Calculated properties

Cu3MgS2Te2 [C2, No. 5] / DFT-HSE06 (remark: doubtful: it includes the strain energy of another functional's geometry) / mixing energy relative to Cu2STe and Mg2STe in the I-42d structure: -6.024 meV per atom